a-InGaZnO4 model prepared by cooling at 270 K/ps, In atom (bonded to 5 O and 1 H; to 6 O without the defect; 1.92 Å from the defect) at an O vacancy holding one H (charge +1; as H on metal; the missing O was bonded to 1 In, 1 Ga and 2 Zn; nearest metals Zn at 1.6 Å, In at 2.2 Å, Zn at 2.6 Å, Ga at 3.1 Å and In at 3.4 Å) / LAK on r²SCAN geometries (remark: such values missed their lab check, which had only other elements; a learned potential made the glass; includes a lasting rearrangement of the glass) / quadrupole coupling C_Q of ¹¹⁵In -97 MHz